TiAu4 (101) surface [I4/m], 16.9 Å film by DFT-r2SCAN => surface energy per unit area 1.54 J m-2
YGa3Al2 [P-3m1], (10-10) surface, 11.7 Å film by DFT-HSE06 (remark: doubtful: it includes the strain energy of another functional's geometry) => surface energy per unit area 1.04 J m-2
HfGeO4 [Cmmm], (010) surface, 13.3 Å film by DFT-r2SCAN => surface energy per unit area 1.33 J m-2
Sc2As (001) surface [P4/nmm], 7.4 Å film by DFT-PBEsol => surface energy per unit area 1.19 J m-2
YNbAsO [P4/nmm], (100) surface, 3.9 Å film by DFT-PBEsol => surface energy per unit area 1.44 J m-2
HfCoSi3 [Cmmm], (100) surface, 5.7 Å film by r2SCAN+rVV10 => surface energy per unit area 2.19 J m-2
Sc3Ir2Ni [P4/mmm], (101) surface, 12.0 Å film by LDA (VWN) (remark: doubtful: it includes the strain energy of another functional's geometry) => surface energy per unit area 2.32 J m-2
B-Ta2O5 (001) surface, 10.7 Å film by DFT-r2SCAN => surface energy per unit area 1.76 J m-2
KZnSb [P-6m2], (11-20) surface, 9.0 Å film by DFT-r2SCAN => surface energy per unit area 0.47 J m-2
HfPo [P63/mmc], (11-20) surface, 9.3 Å film by r2SCAN+SOC (remark: doubtful: it includes the strain energy of another functional's geometry) => surface energy per unit area 0.62 J m-2
Zn3Se2Te (10-10) surface [P6_3mc], 7.1 Å film by DFT-r2SCAN => surface energy per unit area 0.30 J m-2
Sc2Cu2Sn (100) surface [Cmmm], 8.3 Å film by DFT-HSE06 (remark: doubtful: it includes the strain energy of another functional's geometry) => surface energy per unit area 1.59 J m-2
NaAlI4 (100) surface [I-4], 10.7 Å film by PET-OMAD-S (machine-learned potential) => surface energy per unit area 0.01 J m-2
TiTaMoRh [F-43m], (110) surface, 11.1 Å film by r2SCAN+SOC => surface energy per unit area 2.74 J m-2
Au3In2Bi2 (001) surface [C2/m], 17.2 Å film by DFT-r2SCAN => surface energy per unit area 0.24 J m-2
EuCdPb (11-20) surface [P6_3mc], 5.0 Å film by DFT-HSE06 (remark: doubtful: it includes the strain energy of another functional's geometry) => surface energy per unit area 0.72 J m-2